Computed values

r2SCAN with semicore states run on amorphous InGaZnO₄ with a low mass density of 5.53 g cm⁻³, Ga atom (bonded to 5 O at 1.85 to 2.14 Å), pristine structure from quench run 3 (remark: such values missed their lab check; a learned potential made the glass) finished: ⁷¹Ga quadrupole coupling constant (C_Q) = 10.9 MHz